Calculations on In-site Cd (4-fold site) in Sr2Pd2In3 [C2/m] (1 out of 12) with r2SCAN yield a lattice constant a of 11.13 Å, a lattice constant b of 4.492 Å, a lattice constant c of 7.889 Å, a mean distance from the doped site to its 4 nearest neighbours of 2.785 Å and a change in volume per atom of -0.258 %.
Calculations on PtSeTe [C2/m] with r2SCAN+D3(BJ) yield a lattice constant a of 12.45 Å, a lattice constant b of 3.894 Å, a lattice constant c of 12.40 Å and a β of the conventional cell of 114.2 °.